Computed values

PBE0@PBE gives cubic potassium cadmium trifluoride (Pm3̄m) (at 6 GPa) a calculated band gap of 5.9 eV.

r2SCAN predicts that hexagonal molybdenum monophosphide (+2.4% biaxial strain in the (0001) plane, other dimensions held) has a density of states within about 0.2 eV of the Fermi level of 0.414 states/eV per atom and a mean Fermi velocity of 5.921 10⁵ m/s.